DFT results

Q: What does HLE16 give for HfBa$_{2}$S$_{4}$ (#139)?
A: The average high-frequency dielectric constant is 5.699 and the long-wavelength index of refraction (isotropic average) is 2.387.